First-principles data

formula & system & method & remark & result \\
\hline
isolated system of one neutral titanium atom and one neutral lutetium atom & most stable electronic state found, E = 0 for the dissociated atoms & scalar-relativistic Hartree-Fock & not checked against measurements & interatomic potential at 2.2 Å 1.679 eV \\
an isolated pair of neutral Al and Tc atoms & lowest electronic state found, relative to the separate atoms & scalar-relativistic CCSD(T) & not checked against measurements & interatomic potential at 0.6 Å 607.1 eV; interatomic potential at 0.7 Å 371.2 eV; interatomic potential at 0.8 Å 237.7 eV; interatomic potential at 0.9 Å 153.5 eV; interatomic potential at 1 Å 98.50 eV; interatomic potential at 1.1 Å 62.88 eV \\
isolated system of one neutral neon atom and one neutral gallium atom & most stable electronic state found, E = 0 for the dissociated atoms & scalar-relativistic LDA & not checked against measurements & interatomic potential at 1.6 Å 2.942 eV; interatomic potential at 1.8 Å 1.280 eV; interatomic potential at 2 Å 0.533 eV; interatomic potential at 2.2 Å 0.188 eV; interatomic potential at 2.4 Å 0.033 eV; interatomic potential at 2.6 Å -0.029 eV \\
isolated system of one neutral arsenic atom and one neutral antimony atom & most stable electronic state found, E = 0 for the dissociated atoms & scalar-relativistic r²SCAN & not checked against measurements & interatomic potential at 0.3 Å 10076.7 eV; interatomic potential at 0.35 Å 6813.6 eV; interatomic potential at 0.4 Å 4816.6 eV; interatomic potential at 0.45 Å 3392.9 eV; interatomic potential at 0.5 Å 2438.7 eV; interatomic potential at 0.6 Å 1367.7 eV \\
isolated system of one neutral yttrium atom and one neutral thallium atom & most stable electronic state found, E = 0 for the dissociated atoms & scalar-relativistic Hartree-Fock & not checked against measurements; lacks spin-orbit coupling, which matters here & interatomic potential at 1.8 Å 14.73 eV; interatomic potential at 2 Å 7.452 eV; interatomic potential at 2.2 Å 3.505 eV; interatomic potential at 2.4 Å 1.334 eV; interatomic potential at 2.6 Å 0.171 eV \\
isolated system of one neutral chromium atom and one neutral iridium atom & most stable electronic state found, E = 0 for the dissociated atoms & scalar-relativistic PBE0 & not checked against measurements; lacks spin-orbit coupling, which matters here & interatomic potential at 1 Å 135.7 eV; interatomic potential at 1.1 Å 80.27 eV; interatomic potential at 1.2 Å 46.59 eV; interatomic potential at 1.3 Å 26.20 eV; interatomic potential at 1.4 Å 14.05 eV; interatomic potential at 1.5 Å 6.916 eV \\
isolated neutral Sb–Sb atom pair & most stable electronic state found, E = 0 for the dissociated atoms & scalar-relativistic PBE0 & not checked against measurements & interatomic potential at 0.35 Å 9510.8 eV; interatomic potential at 0.4 Å 6648.5 eV; interatomic potential at 0.45 Å 4831.6 eV; interatomic potential at 0.5 Å 3585.5 eV; interatomic potential at 0.6 Å 2032.8 eV; interatomic potential at 0.7 Å 1191.2 eV \\
isolated system of one neutral chromium atom and one neutral lanthanum atom & most stable electronic state found, E = 0 for the dissociated atoms & scalar-relativistic LDA & not checked against measurements & interatomic potential at 1.3 Å 30.24 eV; interatomic potential at 1.4 Å 16.89 eV; interatomic potential at 1.5 Å 8.478 eV; interatomic potential at 1.6 Å 3.288 eV; interatomic potential at 1.8 Å -1.829 eV; interatomic potential at 2 Å -3.191 eV \\
an isolated pair of neutral Cr and Ba atoms & lowest electronic state found, relative to the separate atoms & scalar-relativistic Hartree-Fock & not checked against measurements & interatomic potential at 0.7 Å 656.6 eV; interatomic potential at 0.8 Å 415.8 eV; interatomic potential at 0.9 Å 268.4 eV; interatomic potential at 1 Å 171.4 eV; interatomic potential at 1.1 Å 113.6 eV; interatomic potential at 1.2 Å 76.98 eV \\
isolated system of one neutral antimony atom and one neutral tungsten atom & most stable electronic state found, E = 0 for the dissociated atoms & scalar-relativistic LDA & not checked against measurements & interatomic potential at 0.4 Å 8240.6 eV; interatomic potential at 0.45 Å 5687.0 eV; interatomic potential at 0.5 Å 4051.1 eV; interatomic potential at 0.6 Å 2206.8 eV; interatomic potential at 0.7 Å 1260.1 eV; interatomic potential at 0.8 Å 740.0 eV \\
an isolated pair of neutral Fe and Se atoms & lowest electronic state found, relative to the separate atoms & scalar-relativistic MP2 & not checked against measurements & interatomic potential at 0.9 Å 168.5 eV; interatomic potential at 1.1 Å 60.54 eV; interatomic potential at 1.2 Å 36.31 eV; interatomic potential at 1.5 Å 6.946 eV; interatomic potential at 1.6 Å 3.175 eV; interatomic potential at 1.8 Å -0.898 eV \\
isolated system of one neutral zirconium atom and one neutral osmium atom & most stable electronic state found, E = 0 for the dissociated atoms & scalar-relativistic MP2 & not checked against measurements & interatomic potential at 0.7 Å 1057.8 eV; interatomic potential at 0.9 Å 371.8 eV; interatomic potential at 1 Å 221.2 eV \\
isolated system of one neutral zinc atom and one neutral strontium atom & most stable electronic state found, E = 0 for the dissociated atoms & scalar-relativistic CCSD(T) & not checked against measurements & interatomic potential at 2.2 Å 3.331 eV; interatomic potential at 2.4 Å 2.098 eV; interatomic potential at 2.6 Å 1.220 eV; interatomic potential at 2.8 Å 0.681 eV; interatomic potential at 3 Å 0.360 eV; interatomic potential at 3.25 Å 0.142 eV \\
isolated system of one neutral tellurium atom and one neutral tungsten atom & most stable electronic state found, E = 0 for the dissociated atoms & scalar-relativistic Hartree-Fock & not checked against measurements & interatomic potential at 0.9 Å 478.0 eV; interatomic potential at 1 Å 307.8 eV \\
isolated system of one neutral helium atom and one neutral zirconium atom & most stable electronic state found, E = 0 for the dissociated atoms & scalar-relativistic LDA & not checked against measurements & interatomic potential at 1.3 Å 4.827 eV; interatomic potential at 1.4 Å 2.850 eV; interatomic potential at 1.5 Å 1.616 eV; interatomic potential at 1.6 Å 0.873 eV; interatomic potential at 1.8 Å 0.143 eV; interatomic potential at 2 Å -0.046 eV \\
isolated system of one neutral magnesium atom and one neutral aluminum atom & most stable electronic state found, E = 0 for the dissociated atoms & scalar-relativistic r²SCAN & not checked against measurements & interatomic potential at 0.35 Å 1039.5 eV; interatomic potential at 0.4 Å 752.5 eV; interatomic potential at 0.45 Å 568.3 eV; interatomic potential at 0.5 Å 446.9 eV; interatomic potential at 0.6 Å 281.9 eV; interatomic potential at 0.7 Å 165.5 eV \\